WRu4Al3 [P4/mmm, No. 123] | PET-OMat-S (machine-learned potential) (remark: without LO-TO splitting) | highest-frequency Γ mode without LO–TO splitting: 361 cm⁻¹